Calculated properties

| Formula | Space group | Case | Method | Remark | ⁶⁹Ga isotropic hyperfine coupling [MHz] | Anisotropic part (A∥ − a_iso)/2 of the ⁶⁹Ga hyperfine interaction [MHz] |
|---|---|---|---|---|---|---|
| wurtzite GaN | P63mc | Cd on Ga's site next to Mn on Ga's site, charge +1, spin 1, about Cs symmetry, nucleus: Ga with 4 N at 1.93 to 2.04 Å, 3.18 Å from the atom with the most spin | PBEsol on HSE06 geometries | the isotropic part lacks core polarization | 24.5 | 1.82 |